First-principles data

At the r2SCAN level, the recoil ejection of SiF from the surface of Si(111), with one H on each top Si atom, then modified (H replaced by F: 5.2 per nm²) (kick along the outward normal to the group SiF as a whole, which has 3 Si-Si bonds to the surface and whose Si lies 1.62 Å below the highest atom, 1.15 nm² cell at 0 K) (remark: this method missed its lab check on differences between elements' cohesive energies) shows an unrelaxed removal energy of neutral SiF (all atoms fixed) of 6.17 eV.